Task: estimate the PBE result for the (1 0 0) facet of TaNbN₂ [Imm2] (7.3 Å slab).
Answer: density of states within about 0.2 eV of the Fermi level 0.518 states/eV per atom

Task: estimate the optB88-vdW result for HfTiO₄ [P2/c].
Answer: volume 12.9 Å³ per atom

Task: estimate the r2SCAN result for a neutral H interstitial in Ir4In5Ga3 [P-43m] (48-atom cell).
Answer: density of states within about 0.4 eV of the Fermi level 0.443 states/eV per atom

Task: estimate the LDA result for a 2D form of ScNbP₂Br₂ [Pm] (layer count 1).
Answer: computed band gap 1.02 eV

Task: estimate the PBEsol result for InGaAl₂N₄ [Pmm2].
Answer: lattice constant a 3.215 Å, lattice constant b 6.469 Å and lattice constant c 4.541 Å

Q: What does MACE-MPA-0 (machine-learned potential) give for CoNiB₂ [C2/m]?
A: The shear modulus (Hill average) is 113.6 GPa and the Young's modulus (Hill average) is 296.7 GPa.

Q: What does r2SCAN give for YSc₂InN₄ [R3̄m] (remark: doubtful: it includes the strain energy of another functional's geometry)?
A: The formation energy is -1.55 eV per atom.

Task: estimate the WC result for a (110) surface slab of AlAs (thickness ≈ 12 Å, Sb substituted for the outermost As).
Answer: computed band gap 0.43 eV

Task: estimate the HSE06 result for the (112̄0) facet of In₂NP [P3m1] (7.8 Å slab).
Answer: computed band gap 1.20 eV

Q: What does PBEsol give for a (100) surface slab of Ti₂BC (about 9 Å thick, orientation given in the ordered crystal's axes, with zirconium in place of the outermost titanium)?
A: The mean distance to the nearest neighbour is 2.016 Å, the height between the outermost atoms is 7.768 Å and the distance from a replaced site to the nearest atom of the rest of the film is 2.188 Å.

Task: estimate the WC result for Nb₂Cd₃Sb₂P₂ [Cmm2] (remark: doubtful: it includes the strain energy of another functional's geometry).
Answer: formation energy 0.11 eV per atom

Task: estimate the LDA result for Nb substituting for Hf (next to 6 S) in Hf2S3Se [P3m1] (under -1.5% of biaxial strain in the (0001) plane, 1 in 8).
Answer: computed gap between filled and empty levels 0.000 eV

Q: What does MACE-MPA-0 (machine-learned potential) give for Ru₃Ag [P4/mmm]?
A: The elastic constant C44 is 83.28 GPa, the Poisson's ratio (Hill average) is 0.288, the longitudinal speed of sound in a polycrystal is 5.066 km/s, the transverse speed of sound in a polycrystal is 2.765 km/s and the elastic Debye temperature is 373.8 K.

Q: What does MACE-MPA-0 (machine-learned potential) give for Y₂ScInN₄ [Cm]?
A: The formation energy is -1.26 eV per atom.

Q: What does PBE give for the (1 1 1) facet of Cu [Fm3̄m] (8.4 Å slab)?
A: The mean distance to the nearest neighbour is 2.554 Å, the distance between the film's outermost nuclei is 6.231 Å and the shortest distance between two atoms is 2.554 Å.

Task: estimate the PBEsol result for the (0 0 1) facet of NiAs₂ [C2/c] (13.1 Å slab).
Answer: mean distance to the nearest neighbour 2.282 Å, distance between the film's outermost nuclei 11.76 Å and shortest distance between two atoms 2.226 Å

Task: estimate the PBE+D3(BJ) result for Se_Cl in CdCl2-type NiCl₂ [R3̄m] (12.5% Se-doped, under -4.5% (0001) epitaxial strain).
Answer: computed gap between filled and empty levels 0.000 eV

Task: estimate the r2SCAN result for the (0001) facet of trigonal Te [P3₁21] (4.0 Å slab).
Answer: work function 4.25 eV
As measured, Te (hexagonal, P3121) has a work function of 4.95 eV.

Task: estimate the PBE+D3(BJ) result for a 2D form of W₂MoS₆ [Cm] (layer count 1).
Answer: ionization potential 5.73 eV

Q: What does PW91+U give for YBa2Cu3O7 [Pmmm]?
A: The density of states within about 0.4 eV of the Fermi level is 0.296 states/eV per atom.

Q: What does PBE give for Ti_Ta (site 4 of 4) in Ta₃S₂ [Aem2] (1/24 substitution)?
A: The lattice constant a is 7.519 Å, the lattice constant b is 17.39 Å, the lattice constant c is 5.644 Å, the mean distance from the doped site to its 3 nearest neighbours is 2.430 Å and the change in volume per atom is -0.134 %.

Task: estimate the PBEsol result for Sb_Ge (next to 1 Ge and 3 Sn) in SnGe₃ [P3m1] (1/27 substitution).
Answer: substitution energy 0.51 eV

Task: estimate the r2SCAN result for TlCl [Cmcm].
Answer: lattice constant a 4.229 Å, lattice constant b 12.12 Å and lattice constant c 4.779 Å

Task: estimate the r2SCAN+SOC result for the (112̄0) facet of CuInO₂ [P3m1] (6.9 Å slab).
Answer: density of states within about 0.2 eV of the Fermi level 0.505 states/eV per atom